Relaxed structures from a DFT study of interstitial H near the interface of HfO2 on GaN(0001)

They can include metastable forms and reference structures, such as a clean host or a free molecule. Learned potentials proposed many of the starting structures, and made any amorphous part.

A periodic cell (Ga150H9Hf72N150O146, charge -1), relaxed in HSE06:
527
Lattice="11.037 11.47 0 -11.92 11.47 0 0.3635 -0.1144 23.3649" pbc="T T T"
N -2.554 2.603 0.126
N 4.907 6.419 0.103
N -1.199 7.852 0.064
N -10.474 10.269 0.123
N 1 10.275 0.115
N -5.195 11.898 0.104
N 6.294 11.909 0.143
N -2.988 14.078 0.073
N -6.128 14.864 0.088
N 5.312 14.861 0.132
N 1.404 18.506 0.137
N -1.66 19.366 0.105
N 0.587 1.607 0.182
N 2.583 4.014 0.194
N -6.591 6.394 0.152
N -4.456 8.636 0.182
N 7.03 8.664 0.237
N -7.307 9.35 0.231
N 4.196 9.381 0.243
N 0.14 13.132 0.206
N 2.127 15.45 0.151
N -0.972 16.205 0.157
N -0.509 4.719 0.252
N -3.469 5.635 0.271
N 1.89 7.095 0.254
N -2.134 10.943 0.308
N 9.342 10.95 0.342
N -8.26 12.471 0.325
N -3.912 17.128 0.276
N 3.213 12.474 0.356
Ga 4.388 4.596 0.725
Ga 0.558 8.446 0.699
Ga -2.616 9.07 0.679
Ga 0.137 19.907 0.701
Ga -3.08 20.573 0.743
Ga 1.266 5.322 0.821
Ga -1.642 6.13 0.838
Ga -5.621 10.078 0.835
Ga -8.672 10.608 0.756
Ga 2.808 10.614 0.76
Ga -3.427 12.321 0.794
Ga 8.047 12.32 0.836
Ga -1.211 14.402 0.82
Ga -4.361 15.273 0.776
Ga 7.073 15.273 0.812
Ga 3.917 16.056 0.752
Ga 0.81 16.747 0.786
Ga -2.09 17.595 0.828
Ga -0.749 2.917 0.851
Ga -4.839 6.869 0.948
Ga 3.604 7.662 0.926
Ga 5.852 10.102 0.868
Ga -6.526 13.11 0.864
Ga 4.937 13.108 0.886
Ga -9.66 13.703 0.906
Ga 1.805 13.692 0.939
Ga 3.102 19.081 0.902
Ga -11.8 11.394 0.987
Ga -0.321 11.439 0.954
Ga -5.279 18.347 0.95
N 4.458 4.589 2.727
N 0.508 8.413 2.717
N -2.592 9.146 2.702
N 3.995 16.058 2.748
N 0.08 19.869 2.709
N -3.025 20.618 2.736
N -0.803 2.998 2.814
N -3.913 3.826 2.777
N 1.357 5.335 2.791
N -1.714 6.117 2.798
N -5.646 9.98 2.793
N 5.839 9.989 2.82
N -8.738 10.68 2.753
N 2.733 10.684 2.761
N -3.449 12.241 2.758
N 8.032 12.24 2.788
N -6.541 13.017 2.797
N 4.932 13.02 2.82
N -9.645 13.73 2.839
N -1.25 14.485 2.799
N -4.338 15.293 2.755
N 0.91 16.796 2.764
N -2.139 17.584 2.782
N 3.134 19.099 2.83
N -4.816 6.867 2.851
N 3.602 7.639 2.851
N -0.374 11.436 2.864
N 1.829 13.738 2.866
N -5.244 18.336 2.852
N -0.808 22.892 2.883
Ga -2.583 2.549 3.422
Ga 2.701 4.073 3.388
Ga -0.398 4.813 3.399
Ga -3.467 5.601 3.438
Ga 4.902 6.344 3.434
Ga 1.802 7.127 3.385
Ga -1.255 7.911 3.377
Ga -4.338 8.676 3.403
Ga 7.141 8.675 3.411
Ga -7.415 9.424 3.398
Ga 4.064 9.438 3.409
Ga -10.486 10.145 3.415
Ga 0.977 10.159 3.41
Ga -2.162 10.919 3.396
Ga 9.32 10.921 3.419
Ga -5.205 11.748 3.424
Ga 6.268 11.758 3.442
Ga -8.303 12.454 3.41
Ga 3.167 12.458 3.425
Ga -3.018 14.012 3.416
Ga -6.115 14.81 3.386
Ga 5.342 14.815 3.41
Ga 2.247 15.543 3.42
Ga -0.836 16.278 3.415
Ga -3.892 17.062 3.426
Ga 4.445 17.816 3.438
Ga 1.356 18.576 3.404
Ga -1.685 19.371 3.382
Ga 0.51 1.75 3.465
Ga 0.056 13.23 3.467
N -1.27 7.897 5.349
N -6.106 14.773 5.343
N 0.497 1.758 5.401
N 2.709 4.061 5.351
N -0.396 4.821 5.368
N -3.483 5.598 5.388
N 4.922 6.352 5.376
N 1.813 7.12 5.355
N 7.139 8.65 5.364
N -4.35 8.652 5.365
N -7.429 9.404 5.359
N 4.051 9.416 5.364
N 0.951 10.171 5.369
N -2.156 10.931 5.359
N 9.328 10.928 5.368
N -5.217 11.711 5.373
N 6.257 11.723 5.382
N -8.309 12.456 5.361
N 3.161 12.468 5.374
N 0.052 13.235 5.412
N -3.021 13.996 5.381
N 8.445 14.008 5.379
N 5.351 14.788 5.365
N 2.26 15.536 5.38
N -0.827 16.285 5.384
N -3.899 17.057 5.377
N 4.465 17.824 5.386
N 1.373 18.577 5.371
N -1.699 19.354 5.351
N 0.518 21.627 5.371
Ga 2.278 2.264 5.962
Ga -0.827 3.042 6.008
Ga 4.482 4.564 5.965
Ga 1.375 5.333 5.972
Ga -1.71 6.114 5.985
Ga -4.812 6.88 6.016
Ga 6.694 6.868 5.992
Ga 3.586 7.631 5.97
Ga 0.491 8.391 5.991
Ga 8.899 9.148 6.013
Ga -2.594 9.159 6.017
Ga -5.672 9.922 5.999
Ga 5.817 9.926 5.985
Ga -8.752 10.669 5.992
Ga 2.718 10.681 5.985
Ga -0.39 11.439 5.994
Ga 11.099 11.429 5.987
Ga -3.456 12.209 6.018
Ga 8.024 12.215 6.003
Ga -6.542 12.983 5.977
Ga 4.925 12.994 5.987
Ga 1.829 13.742 5.996
Ga -1.266 14.511 6.044
Ga -4.343 15.272 5.998
Ga 7.116 15.282 6.003
Ga 4.022 16.047 6.012
Ga 0.934 16.798 6.024
Ga -2.134 17.574 6.01
Ga 3.14 19.1 6.005
Ga 0.056 19.849 6.009
N 2.27 2.25 7.906
N 4.492 4.553 7.901
N 1.373 5.319 7.943
N -1.727 6.107 7.943
N 6.697 6.861 7.947
N 3.585 7.617 7.931
N 0.478 8.386 7.949
N 5.817 9.915 7.93
N -8.763 10.663 7.94
N 2.713 10.675 7.926
N -0.394 11.445 7.948
N 11.092 11.437 7.937
N 8.028 12.201 7.949
N -6.539 12.966 7.926
N 4.935 12.98 7.93
N 1.831 13.728 7.945
N -0.83 3.034 7.973
N -4.829 6.88 7.981
N 8.898 9.15 7.967
N -2.605 9.162 7.977
N -5.686 9.913 7.951
N -3.457 12.193 7.979
N -1.264 14.506 8.022
N -4.338 15.262 7.952
N 7.115 15.273 7.957
N 4.025 16.04 7.959
N 0.939 16.789 7.991
N -2.138 17.566 7.971
N 3.137 19.094 7.967
N 0.043 19.844 7.96
Ga 2.733 4.029 8.49
Ga 4.922 6.335 8.529
Ga 1.813 7.117 8.543
Ga 4.05 9.41 8.539
Ga 0.941 10.183 8.547
Ga -8.311 12.454 8.521
Ga 3.172 12.457 8.546
Ga -6.111 14.751 8.546
Ga 0.512 1.741 8.551
Ga -0.413 4.837 8.563
Ga -3.498 5.602 8.569
Ga -1.296 7.883 8.606
Ga 7.133 8.649 8.603
Ga -4.368 8.667 8.641
Ga -7.438 9.4 8.609
Ga 9.342 10.926 8.615
Ga -5.23 11.678 8.59
Ga 6.256 11.697 8.554
Ga 0.08 13.207 8.602
Ga -3.044 13.971 8.614
Ga 8.428 13.981 8.569
Ga 5.34 14.762 8.577
Ga 2.275 15.5 8.591
Ga -0.828 16.306 8.647
Ga -3.902 17.049 8.585
Ga 4.441 17.815 8.628
Ga 1.375 18.587 8.605
Ga -1.719 19.345 8.637
Ga 0.497 21.635 8.553
Ga -2.131 10.927 8.652
N 2.762 3.997 10.424
N 0.522 1.747 10.521
N -0.425 4.836 10.547
N -3.53 5.6 10.515
N 4.915 6.314 10.472
N 1.794 7.096 10.524
N 4.059 9.404 10.478
N 0.947 10.187 10.479
N -5.23 11.663 10.539
N 6.28 11.694 10.49
N 3.209 12.433 10.473
N -8.304 12.455 10.452
N 8.415 13.974 10.54
N -6.115 14.746 10.485
N 5.336 14.757 10.521
N 2.291 15.453 10.535
N -3.911 17.033 10.534
N 0.485 21.643 10.486
N -1.306 7.875 10.556
N -4.387 8.684 10.599
N 7.122 8.65 10.553
N -7.455 9.408 10.569
N -2.107 10.925 10.622
N 9.351 10.936 10.571
N 0.104 13.201 10.569
N -3.062 13.946 10.598
N -0.828 16.302 10.644
N 4.404 17.8 10.603
N 1.354 18.586 10.56
N -1.729 19.344 10.591
Ga -0.833 3.023 11.021
Ga 1.41 5.241 10.956
Ga 3.607 7.618 11.032
Ga 2.313 2.237 11.056
Ga 4.498 4.542 11.106
Ga -4.842 6.9 11.137
Ga 6.687 6.851 11.095
Ga 0.456 8.436 11.058
Ga -8.795 10.694 11.088
Ga 2.723 10.661 11.083
Ga -6.539 12.964 11.098
Ga 4.964 12.956 11.134
Ga -1.256 14.475 11.073
Ga -4.387 15.267 11.139
Ga 7.086 15.28 11.062
Ga 0.03 19.892 11.133
Ga -1.786 6.115 11.224
Ga 5.8 9.956 11.158
Ga 11.114 11.419 11.199
Ga -3.491 12.119 11.208
Ga 8.006 12.162 11.173
Ga 1.907 13.665 11.154
Ga 4.005 15.988 11.25
Ga 1.004 16.75 11.154
Ga 3.1 19.116 11.225
Ga -2.606 9.142 11.337
Ga 8.879 9.152 11.311
Ga -5.725 9.944 11.31
Ga -0.333 11.417 11.276
Ga -2.196 17.585 11.306
O 1.828 5.087 12.752
O -0.925 2.793 12.875
O 6.479 6.787 12.936
O 3.571 7.665 12.867
O 0.618 8.568 12.911
H -2.619 9.19 12.89
H 8.862 9.262 12.859
O 2.691 10.76 12.907
O -9 10.976 12.889
O 5.058 12.795 12.943
O -6.585 12.869 12.905
O -1.356 14.165 12.91
O 1.562 16.833 12.902
O 2.351 2.274 12.982
O -2.201 6.162 12.996
O -5.102 6.93 12.988
O 5.766 10.047 13.021
O 2.051 13.427 13.024
O -4.464 15.209 13.025
O 7.085 15.262 12.971
O -7.307 15.866 13.002
O 0.206 20.037 13.009
O -11.634 11.468 13.054
O -0.019 11.462 13.132
O -3.65 12.042 13.137
O 7.945 12.191 13.097
O 4.218 15.731 13.108
O -2.529 17.716 13.095
O 2.957 19.369 13.104
O -5.884 9.995 13.184
Hf 1.64 6.98 13.612
Hf 5.334 8.207 13.934
Hf -3.136 13.919 13.896
Hf 8.379 14.061 13.921
Hf 1.13 18.455 13.919
Hf 0.509 1.814 13.982
Hf -5.117 5.182 14.046
Hf 3.566 12.255 14.034
Hf 0.198 13.359 14.015
Hf 2.949 4.01 14.095
Hf -7.916 12.213 14.089
Hf -6.356 8.131 14.242
Hf -5.709 16.609 14.213
Hf -10.32 10.131 14.363
Hf 1.28 10.074 14.364
O 0.039 6.108 14.613
Hf 7.012 11.138 14.619
Hf -4.521 11.056 14.766
O -0.438 17.45 14.793
O 4.336 17.668 14.764
Hf -1.988 6.194 14.913
O 4.898 6.443 14.909
O 7.061 9.046 14.853
O 1.086 14.983 14.891
Hf 3.139 15.804 14.878
O 2.086 8.292 14.982
O -4.656 8.984 15.047
Hf -2.446 17.523 15.014
O 1.216 3.374 15.147
O 2.517 5.699 15.108
O -2.727 15.464 15.059
O -2.135 4.074 15.25
O -1.114 1.703 15.316
O -8.512 10.56 15.254
O -10.545 12.084 15.338
O -1.549 13.16 15.325
O -8.215 13.859 15.299
O 2.905 10.801 15.353
O 5.24 11.825 15.504
O -6.361 11.904 15.526
O 0.857 12.259 15.545
O 7.328 13.272 15.527
O 3.395 13.734 15.528
O 1.999 17.426 15.507
O -3.983 5.948 15.563
O -4.167 13.168 15.564
O -4.409 17.507 15.605
O 1.03 19.751 15.565
O -1.979 8.061 15.725
O 4.557 8.739 15.687
O 5.17 15.496 15.69
O -0.79 21.394 15.697
O 0.021 9.759 15.919
O -2.83 10.727 15.905
O 8.591 10.809 15.927
O -6.107 15.515 15.901
O -7.248 8.47 16.156
Hf 0.732 5.103 16.306
Hf 0.313 16.282 16.306
O -2.263 19.241 16.334
Hf 3.357 7.209 16.351
Hf 7.907 8.944 16.64
Hf 10.589 11.647 16.614
Hf -3.547 8.939 16.745
Hf -0.844 11.5 16.669
Hf 5.398 13.609 16.741
Hf -5.739 13.722 16.798
Hf -2.303 2.793 16.904
O -1.082 6.067 16.924
Hf 4.204 10.345 16.911
Hf -7.283 10.452 16.87
Hf -2.398 14.42 16.873
O -1.751 16.474 16.945
O 1.304 6.907 17.021
Hf -9.319 13.701 17.024
O -5.23 10.305 17.094
Hf 1.953 13.471 17.131
O 2.164 15.606 17.07
Hf 2.5 18.657 17.082
O 2.401 4.28 17.247
Hf -0.434 8.095 17.199
O 6.265 10.098 17.211
Hf -0.465 19.979 17.169
O -0.237 14.57 17.284
O 4.073 17.307 17.34
Hf -4.954 5.455 17.378
O 4.623 6.004 17.439
O 6.938 14.923 17.453
Hf -5.239 16.962 17.475
O -0.535 3.839 17.608
O 2.96 8.815 17.628
O -4.276 14.91 17.554
O 0.273 17.939 17.573
O 0.886 1.46 17.665
O -4.731 7.504 17.782
O 3.158 11.946 17.772
O -8.407 11.96 17.799
O 6.971 7.531 17.86
H -2.311 7.854 18.031
O 0.56 12.267 18.019
O 9.42 12.738 18.019
O -1.981 12.751 18.025
O 1.55 20.319 17.993
O -0.938 9.934 18.186
O 3.917 14.172 18.168
O -7.663 14.259 18.225
O -1.08 21.71 18.16
O 5.794 12.424 18.368
O -5.808 12.455 18.414
O 8.332 9.624 18.648
O -3.43 9.677 18.719
Hf 3.673 4.824 18.826
O -3.282 5.712 18.757
O -7.053 9.828 18.841
Hf 3.27 16.045 18.803
Hf -1.546 17.189 18.833
O -3.511 17.288 18.78
Hf -1.375 5.439 18.903
O 4.497 10.196 19.036
O -1.521 19.202 19.11
O -0.325 7.188 19.157
Hf -5.14 10.629 19.202
Hf 6.525 10.637 19.184
Hf -0.385 13.627 19.24
O 5.291 16.221 19.219
O -6.122 16.259 19.231
O 2.535 18.051 19.152
Hf 0.017 2.43 19.254
O 1.551 14.53 19.345
O 2.956 6.615 19.401
O 1.826 3.403 19.483
O -1.694 15.25 19.487
Hf -3.78 7.598 19.607
Hf 3.025 8.796 19.625
O -1.616 3.57 19.739
Hf 3.959 12.329 19.683
Hf -7.58 12.622 19.701
Hf -3.92 19.128 19.672
Hf -8.64 8.989 19.807
Hf -1.834 10.394 19.92
Hf 9.766 10.571 19.883
O 0.038 0.667 20.273
O 2.355 10.601 20.261
O 6.549 8.943 20.39
O -0.561 11.949 20.411
O -5.052 8.961 20.499
O -8.996 10.782 20.503
O -3.558 11.641 20.475
O 8.042 11.702 20.451
O -2.265 8.453 20.621
O -6.327 13.976 20.747
O -6.191 11.554 20.802
O 5.1 13.877 20.766
O 5.448 11.481 20.861
O 0.901 19.379 20.853
O 3.876 4.702 21.013
O -1.524 5.806 21.04
O 1.568 8.075 20.994
O 3.372 16.09 20.967
O -1.872 17.436 21.02
O -2.821 20.314 20.993
O -4.723 6.434 21.12
O -7.492 7.942 21.134
O 4.173 8.034 21.108
Hf 5.612 15.807 21.133
Hf -5.774 15.889 21.128
O 0.784 16.576 21.072
O -4.983 17.96 21.14
Hf -0.42 7.641 21.175
O -0.357 9.726 21.23
O 2.432 12.887 21.174
O -9.076 13.13 21.158
O -3.936 14.941 21.236
O -0.683 21.42 21.207
O -0.334 14.246 21.296
O 7.414 14.901 21.34
Hf -1.074 19.368 21.324
O 0.091 2.911 21.367
O 1.235 5.399 21.374
Hf 2.179 17.868 21.384
Hf 2.002 3.53 21.544
Hf 2.803 6.521 21.538
Hf 1.026 11.215 21.528
Hf -4.77 12.836 21.535
Hf 1.626 14.753 21.505
Hf -10.451 11.523 21.633
Hf 6.729 12.822 21.561
Hf -1.885 15.449 21.61
Hf -1.588 3.913 21.769
Hf 5.905 8.064 22.041
Hf -5.723 8.002 22.087
H -3.222 5.761 22.647
H -3.654 17.233 22.648
H 9.773 10.84 22.695
H -1.672 10.877 22.665
H -7.909 12.47 22.677
H 3.526 12.474 22.707
